Relaxed structures from a DFT study of SiH3SiHSiH3 adsorbed on Si-terminated TaSi2(10-12) precovered with 11.8 Si per nm²

They can include metastable forms and reference structures, such as a clean host or a free molecule. Learned potentials proposed many of the starting structures, and made any amorphous part.

A slab (H7Si81Ta27), relaxed in rev-vdW-DF2 with the first 45 atoms held:
115
Lattice="14.3049 0 0 -4.6427 10.6756 0 0 0 27.5" pbc="T T F"
Si 10.787 1.638 6
Si 6.519 2.264 6.038
Si -0.298 5.197 6
Si 9.74 5.822 6.038
Si 2.923 8.755 6
Si -1.344 9.381 6.038
Si 13.721 0.529 6.488
Si 2.636 4.087 6.488
Si 5.857 7.646 6.488
Ta 8.317 0.564 6.88
Si 4.068 1.101 6.86
Ta 11.538 4.123 6.88
Si 7.289 4.66 6.86
Ta 0.454 7.681 6.88
Si 10.509 8.218 6.86
Ta 0.257 3.004 7.31
Ta 3.478 6.563 7.31
Ta 6.698 10.121 7.31
Ta 1.67 0.107 7.74
Ta 4.891 3.665 7.74
Ta 8.112 7.224 7.74
Si 9.069 3.049 7.759
Si -2.015 6.607 7.759
Si 1.205 10.166 7.759
Si 12.182 1.921 8.132
Si 1.098 5.48 8.132
Si 4.319 9.038 8.132
Si 6.761 2.045 8.581
Si 2.493 2.671 8.62
Si 9.981 5.604 8.581
Si 5.714 6.229 8.62
Si -1.103 9.162 8.581
Si 8.935 9.788 8.62
Si 9.695 0.936 9.069
Si -1.389 4.494 9.069
Si 1.831 8.053 9.069
Si 0.042 1.508 9.442
Si 3.263 5.067 9.442
Si 6.483 8.625 9.442
Ta 4.291 0.971 9.461
Ta 7.512 4.53 9.461
Ta 10.733 8.088 9.461
Ta 10.536 3.411 9.891
Ta -0.548 6.97 9.891
Ta 2.672 10.528 9.891
Si 5.048 3.463 10.304
Si 8.242 7.006 10.283
Ta 4.081 7.64 10.338
Si -2.83 10.556 10.284
Ta 11.938 0.519 10.356
Ta 0.862 4.083 10.358
Si 8.186 2.294 10.714
Si 11.391 5.865 10.667
Si 0.301 9.412 10.7
Si 5.97 6.023 11.135
Si 9.19 9.601 11.137
Si 2.75 2.476 11.155
Si 12.788 3.104 11.191
Si 4.904 10.144 11.173
Si 1.69 6.649 11.293
Si 5.672 1.35 11.641
Si 8.899 4.882 11.632
Si -2.15 8.414 11.659
Ta 3.546 4.948 12.043
Ta 0.314 1.396 12.052
Si 10.373 1.937 12.148
Si -0.74 5.495 12.123
Ta 6.769 8.495 12.105
Si 2.448 9.021 12.097
Ta 9.723 7.371 12.322
Ta 3.224 0.219 12.362
Ta 6.521 3.803 12.402
Ta 11.106 4.498 12.845
Ta 7.843 0.894 12.931
Si 4.268 7.396 12.944
Si 12.144 0.293 13.016
Si 1.188 3.871 12.988
Ta 0.057 8.041 12.954
Si 4.205 2.644 13.241
Si -3.678 9.719 13.239
Si 7.432 6.183 13.287
Si 12.87 2.652 13.643
Si 5.295 10.226 13.639
Si 0.872 10.449 13.604
Si 8.94 3.265 13.673
Si -2.447 6.875 13.699
Si 1.892 1.653 14.185
Si 5.209 5.269 14.167
Si 8.505 8.688 14.345
Si 2.471 5.7 14.508
Si 0.126 5.778 14.472
Si 2.404 8.079 14.454
Si 9.363 6.346 14.733
Si 6.028 7.671 14.725
Si 13.909 0.483 14.789
Si 6.898 2.985 14.832
Si -1.243 9.812 14.779
Si -1.753 4.364 15.184
Si 6.762 0.761 15.436
Si 3.712 2.401 15.549
Si 3.814 9.821 15.467
Si 10.14 4.268 15.582
Si -1.249 7.59 15.57
Si 3.897 4.668 16.058
Si 4.633 0.391 16.483
H 7.44 5.955 17.302
H 2.425 7.866 18.036
H 4.754 8.566 18.088
Si 4.468 5.404 18.206
H 7.185 3.732 18.262
Si 6.797 5.168 18.398
Si 3.763 7.6 18.649
H 3.775 4.466 19.151
H 7.277 5.685 19.716
H 3.671 7.8 20.127

A slab (H7Si81Ta27), relaxed in rev-vdW-DF2 with the first 45 atoms held:
115
Lattice="14.3049 0 0 -4.6427 10.6756 0 0 0 27.5" pbc="T T F"
Si 10.787 1.638 6
Si 6.519 2.264 6.038
Si -0.298 5.197 6
Si 9.74 5.822 6.038
Si 2.923 8.755 6
Si -1.344 9.381 6.038
Si 13.721 0.529 6.488
Si 2.636 4.087 6.488
Si 5.857 7.646 6.488
Ta 8.317 0.564 6.88
Si 4.068 1.101 6.86
Ta 11.538 4.123 6.88
Si 7.289 4.66 6.86
Ta 0.454 7.681 6.88
Si 10.509 8.218 6.86
Ta 0.257 3.004 7.31
Ta 3.478 6.563 7.31
Ta 6.698 10.121 7.31
Ta 1.67 0.107 7.74
Ta 4.891 3.665 7.74
Ta 8.112 7.224 7.74
Si 9.069 3.049 7.759
Si -2.015 6.607 7.759
Si 1.205 10.166 7.759
Si 12.182 1.921 8.132
Si 1.098 5.48 8.132
Si 4.319 9.038 8.132
Si 6.761 2.045 8.581
Si 2.493 2.671 8.62
Si 9.981 5.604 8.581
Si 5.714 6.229 8.62
Si -1.103 9.162 8.581
Si 8.935 9.788 8.62
Si 9.695 0.936 9.069
Si -1.389 4.494 9.069
Si 1.831 8.053 9.069
Si 0.042 1.508 9.442
Si 3.263 5.067 9.442
Si 6.483 8.625 9.442
Ta 4.291 0.971 9.461
Ta 7.512 4.53 9.461
Ta 10.733 8.088 9.461
Ta 10.536 3.411 9.891
Ta -0.548 6.97 9.891
Ta 2.672 10.528 9.891
Si 5.05 3.462 10.304
Si 8.243 7.006 10.282
Ta 4.08 7.639 10.334
Si -2.829 10.556 10.284
Ta 11.938 0.519 10.357
Ta 0.862 4.083 10.358
Si 8.185 2.293 10.716
Si 11.39 5.865 10.668
Si 0.299 9.412 10.7
Si 5.971 6.022 11.132
Si 9.19 9.602 11.136
Si 2.751 2.477 11.154
Si 12.788 3.105 11.193
Si 4.903 10.145 11.177
Si 1.688 6.649 11.29
Si 5.673 1.35 11.643
Si 8.898 4.882 11.631
Si -2.15 8.415 11.66
Ta 3.546 4.948 12.033
Ta 0.313 1.397 12.052
Si 10.373 1.939 12.149
Si -0.742 5.496 12.123
Ta 6.77 8.496 12.1
Si 2.447 9.022 12.097
Ta 9.721 7.373 12.323
Ta 3.222 0.223 12.366
Ta 6.52 3.804 12.406
Ta 11.104 4.5 12.847
Ta 7.844 0.895 12.939
Si 4.264 7.392 12.936
Si 12.138 0.293 13.018
Si 1.188 3.871 12.987
Ta 0.055 8.043 12.956
Si 4.203 2.649 13.249
Si -3.679 9.721 13.241
Si 7.434 6.184 13.283
Si 12.866 2.652 13.644
Si 5.291 10.218 13.645
Si 0.867 10.453 13.606
Si 8.937 3.267 13.671
Si -2.451 6.878 13.701
Si 1.889 1.66 14.187
Si 5.212 5.279 14.158
Si 8.505 8.691 14.346
Si 2.408 8.087 14.447
Si 2.47 5.7 14.476
Si 0.122 5.776 14.468
Si 9.357 6.349 14.737
Si 6.022 7.677 14.703
Si 13.907 0.487 14.788
Si 6.901 2.986 14.842
Si -1.245 9.815 14.785
Si -1.754 4.363 15.189
Si 6.761 0.755 15.437
Si 3.819 9.808 15.498
Si 3.699 2.42 15.56
Si 10.134 4.268 15.584
Si -1.253 7.592 15.571
Si 3.898 4.698 16.045
Si 4.627 0.403 16.484
H 7.285 6.258 17.503
H 2.288 8.199 17.619
H 6.038 8.317 17.934
Si 4.194 5.703 18.144
H 1.054 6.196 18.223
Si 6.219 6.892 18.338
Si 2.274 7.008 18.524
H 4.208 4.576 19.135
H 6.639 6.847 19.773
H 2.216 7.481 19.939

A slab (H7Si81Ta27), relaxed in rev-vdW-DF2 with the first 45 atoms held:
115
Lattice="14.3049 0 0 -4.6427 10.6756 0 0 0 27.5" pbc="T T F"
Si 10.787 1.638 6
Si 6.519 2.264 6.038
Si -0.298 5.197 6
Si 9.74 5.822 6.038
Si 2.923 8.755 6
Si -1.344 9.381 6.038
Si 13.721 0.529 6.488
Si 2.636 4.087 6.488
Si 5.857 7.646 6.488
Ta 8.317 0.564 6.88
Si 4.068 1.101 6.86
Ta 11.538 4.123 6.88
Si 7.289 4.66 6.86
Ta 0.454 7.681 6.88
Si 10.509 8.218 6.86
Ta 0.257 3.004 7.31
Ta 3.478 6.563 7.31
Ta 6.698 10.121 7.31
Ta 1.67 0.107 7.74
Ta 4.891 3.665 7.74
Ta 8.112 7.224 7.74
Si 9.069 3.049 7.759
Si -2.015 6.607 7.759
Si 1.205 10.166 7.759
Si 12.182 1.921 8.132
Si 1.098 5.48 8.132
Si 4.319 9.038 8.132
Si 6.761 2.045 8.581
Si 2.493 2.671 8.62
Si 9.981 5.604 8.581
Si 5.714 6.229 8.62
Si -1.103 9.162 8.581
Si 8.935 9.788 8.62
Si 9.695 0.936 9.069
Si -1.389 4.494 9.069
Si 1.831 8.053 9.069
Si 0.042 1.508 9.442
Si 3.263 5.067 9.442
Si 6.483 8.625 9.442
Ta 4.291 0.971 9.461
Ta 7.512 4.53 9.461
Ta 10.733 8.088 9.461
Ta 10.536 3.411 9.891
Ta -0.548 6.97 9.891
Ta 2.672 10.528 9.891
Si 5.049 3.461 10.304
Si 8.243 7.006 10.282
Ta 4.08 7.639 10.334
Si -2.829 10.556 10.284
Ta 11.938 0.519 10.357
Ta 0.862 4.083 10.358
Si 8.185 2.293 10.716
Si 11.39 5.865 10.668
Si 0.299 9.412 10.7
Si 5.971 6.022 11.132
Si 9.19 9.602 11.136
Si 2.751 2.477 11.154
Si 12.788 3.105 11.192
Si 4.903 10.145 11.176
Si 1.688 6.649 11.29
Si 5.673 1.35 11.643
Si 8.898 4.882 11.631
Si -2.15 8.415 11.66
Ta 3.546 4.948 12.033
Ta 0.312 1.397 12.052
Si 10.373 1.939 12.149
Si -0.742 5.496 12.123
Ta 6.769 8.496 12.1
Si 2.448 9.022 12.097
Ta 9.721 7.373 12.323
Ta 3.222 0.223 12.366
Ta 6.52 3.803 12.406
Ta 11.104 4.5 12.847
Ta 7.844 0.895 12.939
Si 4.265 7.392 12.936
Si 12.139 0.293 13.018
Si 1.188 3.871 12.986
Ta 0.055 8.043 12.956
Si 4.203 2.649 13.249
Si -3.679 9.721 13.241
Si 7.434 6.184 13.283
Si 12.866 2.652 13.644
Si 5.291 10.219 13.645
Si 0.867 10.453 13.606
Si 8.937 3.267 13.671
Si -2.451 6.878 13.701
Si 1.889 1.66 14.186
Si 5.212 5.278 14.159
Si 8.504 8.691 14.346
Si 2.409 8.088 14.447
Si 2.469 5.702 14.474
Si 0.121 5.776 14.468
Si 9.357 6.348 14.737
Si 6.023 7.676 14.704
Si 13.907 0.486 14.789
Si 6.901 2.987 14.842
Si -1.246 9.815 14.784
Si -1.755 4.362 15.189
Si 6.761 0.756 15.437
Si 3.82 9.81 15.498
Si 3.698 2.42 15.56
Si 10.134 4.268 15.584
Si -1.253 7.592 15.571
Si 3.895 4.698 16.044
Si 4.627 0.403 16.484
H 7.285 6.233 17.499
H 2.296 8.205 17.609
H 6.058 8.303 17.937
Si 4.192 5.702 18.143
H 1.055 6.21 18.224
Si 6.226 6.875 18.338
Si 2.279 7.018 18.519
H 4.196 4.575 19.134
H 6.649 6.822 19.772
H 2.225 7.5 19.933

A slab (H7Si81Ta27), relaxed in rev-vdW-DF2 with the first 45 atoms held:
115
Lattice="14.3049 0 0 -4.6427 10.6756 0 0 0 27.5" pbc="T T F"
Si 10.787 1.638 6
Si 6.519 2.264 6.038
Si -0.298 5.197 6
Si 9.74 5.822 6.038
Si 2.923 8.755 6
Si -1.344 9.381 6.038
Si 13.721 0.529 6.488
Si 2.636 4.087 6.488
Si 5.857 7.646 6.488
Ta 8.317 0.564 6.88
Si 4.068 1.101 6.86
Ta 11.538 4.123 6.88
Si 7.289 4.66 6.86
Ta 0.454 7.681 6.88
Si 10.509 8.218 6.86
Ta 0.257 3.004 7.31
Ta 3.478 6.563 7.31
Ta 6.698 10.121 7.31
Ta 1.67 0.107 7.74
Ta 4.891 3.665 7.74
Ta 8.112 7.224 7.74
Si 9.069 3.049 7.759
Si -2.015 6.607 7.759
Si 1.205 10.166 7.759
Si 12.182 1.921 8.132
Si 1.098 5.48 8.132
Si 4.319 9.038 8.132
Si 6.761 2.045 8.581
Si 2.493 2.671 8.62
Si 9.981 5.604 8.581
Si 5.714 6.229 8.62
Si -1.103 9.162 8.581
Si 8.935 9.788 8.62
Si 9.695 0.936 9.069
Si -1.389 4.494 9.069
Si 1.831 8.053 9.069
Si 0.042 1.508 9.442
Si 3.263 5.067 9.442
Si 6.483 8.625 9.442
Ta 4.291 0.971 9.461
Ta 7.512 4.53 9.461
Ta 10.733 8.088 9.461
Ta 10.536 3.411 9.891
Ta -0.548 6.97 9.891
Ta 2.672 10.528 9.891
Si 5.049 3.462 10.304
Si 8.243 7.006 10.282
Ta 4.08 7.64 10.336
Si -2.83 10.556 10.284
Ta 11.938 0.519 10.357
Ta 0.862 4.083 10.358
Si 8.186 2.293 10.716
Si 11.392 5.865 10.667
Si 0.301 9.412 10.7
Si 5.97 6.022 11.132
Si 9.189 9.602 11.136
Si 2.75 2.477 11.154
Si 12.788 3.104 11.193
Si 4.902 10.146 11.178
Si 1.688 6.649 11.292
Si 5.674 1.349 11.643
Si 8.899 4.882 11.631
Si -2.15 8.415 11.659
Ta 3.545 4.948 12.039
Ta 0.313 1.397 12.052
Si 10.372 1.938 12.15
Si -0.74 5.495 12.124
Ta 6.769 8.496 12.098
Si 2.446 9.025 12.097
Ta 9.723 7.373 12.321
Ta 3.223 0.222 12.363
Ta 6.524 3.803 12.404
Ta 11.105 4.499 12.845
Ta 7.846 0.895 12.94
Si 4.26 7.393 12.94
Si 12.137 0.292 13.019
Si 1.189 3.872 12.987
Ta 0.055 8.042 12.955
Si 4.205 2.648 13.244
Si -3.679 9.721 13.239
Si 7.434 6.184 13.282
Si 12.867 2.651 13.644
Si 5.29 10.214 13.649
Si 0.866 10.453 13.613
Si 8.938 3.265 13.673
Si -2.447 6.875 13.7
Si 1.894 1.661 14.186
Si 5.213 5.271 14.156
Si 8.505 8.69 14.344
Si 2.478 5.712 14.5
Si 0.131 5.777 14.472
Si 2.401 8.089 14.456
Si 9.361 6.347 14.732
Si 6.021 7.676 14.7
Si 13.909 0.486 14.788
Si 6.895 2.989 14.841
Si -1.252 9.81 14.778
Si -1.755 4.366 15.183
Si 6.766 0.758 15.438
Si 3.819 9.806 15.505
Si 3.708 2.424 15.554
Si 10.134 4.269 15.583
Si -1.248 7.589 15.571
Si 3.916 4.699 16.056
Si 4.629 0.399 16.469
H 7.455 6.184 17.315
H 6.198 8.198 17.923
Si 4.492 5.463 18.197
Si 6.45 6.766 18.256
H 6.014 2.758 18.738
H 3.329 6.209 18.779
H 3.673 2.604 19.37
Si 4.882 3.481 19.396
H 7.002 6.683 19.645
H 5.251 3.772 20.814

A slab (H7Si81Ta27), relaxed in rev-vdW-DF2 with the first 45 atoms held:
115
Lattice="14.3049 0 0 -4.6427 10.6756 0 0 0 27.5" pbc="T T F"
Si 10.787 1.638 6
Si 6.519 2.264 6.038
Si -0.298 5.197 6
Si 9.74 5.822 6.038
Si 2.923 8.755 6
Si -1.344 9.381 6.038
Si 13.721 0.529 6.488
Si 2.636 4.087 6.488
Si 5.857 7.646 6.488
Ta 8.317 0.564 6.88
Si 4.068 1.101 6.86
Ta 11.538 4.123 6.88
Si 7.289 4.66 6.86
Ta 0.454 7.681 6.88
Si 10.509 8.218 6.86
Ta 0.257 3.004 7.31
Ta 3.478 6.563 7.31
Ta 6.698 10.121 7.31
Ta 1.67 0.107 7.74
Ta 4.891 3.665 7.74
Ta 8.112 7.224 7.74
Si 9.069 3.049 7.759
Si -2.015 6.607 7.759
Si 1.205 10.166 7.759
Si 12.182 1.921 8.132
Si 1.098 5.48 8.132
Si 4.319 9.038 8.132
Si 6.761 2.045 8.581
Si 2.493 2.671 8.62
Si 9.981 5.604 8.581
Si 5.714 6.229 8.62
Si -1.103 9.162 8.581
Si 8.935 9.788 8.62
Si 9.695 0.936 9.069
Si -1.389 4.494 9.069
Si 1.831 8.053 9.069
Si 0.042 1.508 9.442
Si 3.263 5.067 9.442
Si 6.483 8.625 9.442
Ta 4.291 0.971 9.461
Ta 7.512 4.53 9.461
Ta 10.733 8.088 9.461
Ta 10.536 3.411 9.891
Ta -0.548 6.97 9.891
Ta 2.672 10.528 9.891
Si 5.047 3.468 10.303
Si 8.242 7.005 10.286
Ta 4.083 7.636 10.332
Si -2.832 10.559 10.284
Ta 11.936 0.52 10.358
Ta 0.86 4.083 10.354
Si 8.181 2.297 10.719
Si 11.39 5.867 10.669
Si 0.303 9.411 10.695
Si 5.971 6.019 11.137
Si 9.188 9.603 11.14
Si 2.75 2.482 11.154
Si 12.787 3.105 11.197
Si 4.903 10.144 11.182
Si 1.691 6.641 11.286
Si 5.678 1.357 11.631
Si 8.891 4.883 11.638
Si -2.154 8.421 11.657
Ta 3.553 4.946 12.027
Ta 0.316 1.404 12.051
Si 10.371 1.938 12.147
Si -0.736 5.496 12.126
Ta 6.77 8.495 12.1
Si 2.471 9.003 12.096
Ta 9.719 7.372 12.332
Ta 3.226 0.232 12.359
Ta 6.513 3.806 12.41
Ta 11.102 4.501 12.846
Ta 7.842 0.884 12.941
Si 4.271 7.367 12.945
Si 12.123 0.294 13.024
Si 1.211 3.895 12.981
Ta 0.057 8.038 12.954
Si 4.203 2.642 13.247
Si -3.685 9.724 13.248
Si 7.403 6.179 13.296
Si 0.889 10.428 13.53
Si 12.866 2.654 13.652
Si 8.94 3.261 13.674
Si -2.441 6.876 13.702
Si 5.278 10.18 13.658
Si 1.869 1.67 14.186
Si 5.151 5.195 14.238
Si 2.388 8.015 14.435
Si 8.491 8.684 14.352
Si 0.197 5.789 14.469
Si 2.562 5.622 14.61
Si 9.354 6.326 14.729
Si 6.016 7.666 14.726
Si -1.296 9.81 14.737
Si 13.902 0.489 14.788
Si 6.924 3.044 14.876
Si -1.734 4.406 15.164
Si 6.787 0.782 15.421
Si 3.578 2.68 15.549
Si 3.78 9.75 15.505
Si 10.162 4.259 15.589
Si -1.23 7.59 15.563
Si 4.551 0.599 16.187
Si 3.99 4.879 16.384
H 1.539 8.116 17.193
H -3.195 9.299 17.637
Si -0.308 10.449 18.37
H 1.364 0.882 18.528
Si 0.935 8.445 18.524
Si -2.63 10.218 18.672
H 0.081 7.301 18.96
H 4.87 0.766 19.36
H 2.045 8.635 19.508
H -2.933 9.671 20.028
